r2SCAN run on MgRh₂Al(110) slab (No. 123), film thickness 4.2 Å finished: density of states within about 0.2 eV of the Fermi level = 0.576 states/eV per atom
SevenNet-l3i5 (machine-learned potential) run on Ni₁₀SnSiSe₄ (No. 65) (remark: doubtful: it includes the strain energy of another functional's geometry) finished: formation energy = -0.3 eV/atom
r2SCAN run on Cu₂HgSiSeTe₃(010) slab (No. 8), film thickness 8.5 Å (remark: doubtful: the cells may differ in a second way, such as a distortion that only some of them made, so their differences needn't come from the stated change) finished: ionization energy = 5.4 eV
r2SCAN run on Ti₂RuSi₂, (100) surface slab, film thickness ~9 Å, plane indexed on the ordered lattice, Ta replacing the outermost Ti atoms finished: density of states within about 0.2 eV of the Fermi level = 0.442 states/eV per atom
HISS run on Y₅CuGa₄(101) slab (No. 123), film thickness 10.2 Å finished: calculated band gap = 0.0 eV
r2SCAN run on Y₂V₂O₇ (No. 12) finished: shortest distance between two atoms = 1.770 Å
WC run on A15 Mo₃Ge (No. 223) finished: density of states within about 0.4 eV of the Fermi level = 0.515 states/eV per atom
LAK run on Ti₆Ir₇Al₁₆ (No. 225), Mn on the Ir site (site 1 of 2), 1 out of 7 finished: density of states within about 0.4 eV of the Fermi level = 0.464 states/eV per atom, spin polarisation near the Fermi level = -26.01 %, net spin moment of the cell = 4.326 μB, largest spin moment on one atom = 3.011 μB
HSE06 run on AgCuHgGeSe4 (I-4), In substituting for Hg, 1 in 4 (remark: doubtful: it includes the strain energy of another functional's geometry) finished: substitution energy = -0.1 eV
HSE06 run on SrBi₂SnO₆ (No. 146), neutral vacancy on the Bi sublattice (site 1 of 2), 30 atoms per supercell finished: calculated widest gap near the Fermi level = 1.486 eV, calculated gap between filled and empty levels = 0.469 eV, largest spin moment on one atom = 0.150 μB
HSE06 run on Pt₄Au₅(110) slab (No. 139), film thickness 12.1 Å (remark: doubtful: it includes the strain energy of another functional's geometry) finished: surface energy = 1.7 J/m2
r2SCAN run on YCu₆O₈Cl (No. 225), Zn on the Cu site, 1 out of 12 finished: substitution energy = -1.4 eV
HSE06 run on Ba₂Zn₇Al (No. 115) finished: density of states within about 0.4 eV of the Fermi level = 0.545 states/eV per atom
HISS run on Y4SiSbTe2 (P2/m) finished: density of states within about 0.4 eV of the Fermi level = 0.247 states/eV per atom
PBEsol run on LaNi₂In(112̄0) slab (No. 166), film thickness 6.6 Å finished: density of states within about 0.2 eV of the Fermi level = 0.710 states/eV per atom
PET-OMat-S (machine-learned potential) run on Mg₂Th (No. 227), neutral B interstitial, 24-site supercell, μ_Mg at the Mg-rich limit finished: formation energy = 1.0 eV
r2SCAN run on BaCu2In (P63/mmc), (10-10) surface, 11.7 Å film finished: mean distance to the nearest neighbour = 2.693 Å, distance between the film's outermost nuclei = 10.54 Å, shortest distance between two atoms = 2.454 Å
rev-vdW-DF2 run on CuGeAsTe (R3m) finished: density of states within about 0.4 eV of the Fermi level = 0.304 states/eV per atom
optB88-vdW run on Sn₅Ge₆C (No. 8) finished: density of states within about 0.4 eV of the Fermi level = 0.134 states/eV per atom
HSE06 run on Pb3SnSe4 (P-1), neutral Sn-on-Se antisite (next to 5 Pb and 1 Sn), 32-atom cell, from the pure elements (remark: doubtful: it includes the strain energy of another functional's geometry) finished: formation energy = 2.7 eV
HSE12s run on CaFeC(101) slab (No. 129), film thickness 12.6 Å (remark: doubtful: it includes the strain energy of another functional's geometry) finished: surface energy = 1.2 J/m2
r2SCAN run on YNiGa(010) slab (No. 62), film thickness 4.2 Å finished: work function = 2.9 eV
HISS run on Zr3Pd2Pt2As4 (Fmm2) (remark: doubtful: it includes the strain energy of another functional's geometry) finished: energy of mixing from Zr3Pt4As4 and Zr3Pd4As4 in the I-42m structure = -0.464 meV/atom
MACE-MPA-0 (machine-learned potential) run on NaLaOsH₆ (No. 216), Ba on the Na site, 1 out of 8 finished: substitution energy = 0.3 eV